intermetallic InAuNiSn in C2/m / HSE06 / mean density of states in a window of roughly ±0.2 eV centred on E$_{F}$: 0.376 states/eV per atom
TbPt2In in P63/mmc / HISS / mean density of states in a window of roughly ±0.2 eV centred on E$_{F}$: 0.423 states/eV per atom / spin polarization near the Fermi level: 5.22 % / highest spin moment of any atom: 6.071 Bohr magnetons
Au3Ag2Zn2 in C2/m, (001) surface, 6.3 Å film / HSE06 (remark: doubtful) / mean density of states in a window of roughly ±0.2 eV centred on E$_{F}$: 0.342 states/eV per atom
(100) intermetallic RuCu$_{5}$ surface in C2/m, 3.8 Å film / optB88-vdW / mean density of states in a window of roughly ±0.2 eV centred on E$_{F}$: 0.849 states/eV per atom
(11-20) intermetallic LaPdAuIn surface in R3m, 9.4 Å film / r2SCAN / mean density of states in a window of roughly ±0.2 eV centred on E$_{F}$: 0.579 states/eV per atom
(100) intermetallic HfZrZn$_{4}$ surface in Immm, 8.5 Å film / PBEsol / mean density of states in a window of roughly ±0.2 eV centred on E$_{F}$: 1.053 states/eV per atom
ZrTe2 in R-3m, sheet, 1 layer / LDA / mean density of states in a window of roughly ±0.2 eV centred on E$_{F}$: 0.319 states/eV per atom
(101) intermetallic La$_{5}$Ag$_{4}$Sn surface in P4/mmm, 14.6 Å film / r²SCAN+SOC / mean density of states in a window of roughly ±0.2 eV centred on E$_{F}$: 0.886 states/eV per atom
intermetallic Rh$_{2}$NiAl$_{3}$ in P4/mmm / HISS / mean density of states in a window of roughly ±0.2 eV centred on E$_{F}$: 0.272 states/eV per atom
yttrium germanide (Y$_{3}$Ge$_{2}$) in P4/mbm, (101) face, 7.3 Å film / AM05 / mean density of states in a window of roughly ±0.2 eV centred on E$_{F}$: 0.999 states/eV per atom
nickel zirconium germanide (Ni$_{2}$ZrGe$_{2}$) in I4/mmm / PBEsol / mean density of states in a window of roughly ±0.2 eV centred on E$_{F}$: 0.628 states/eV per atom / isotropic shear modulus μ (Hill approximation): 62.55 GPa / aggregate Young's modulus Y (VRH): 166.6 GPa / C11: 226.4 GPa / C12: 115.0 GPa / C13: 140.5 GPa
(100) intermetallic RhAg$_{2}$Zn$_{5}$ surface in I4/mmm, 7.8 Å film / LDA (remark: doubtful) / mean density of states in a window of roughly ±0.2 eV centred on E$_{F}$: 0.251 states/eV per atom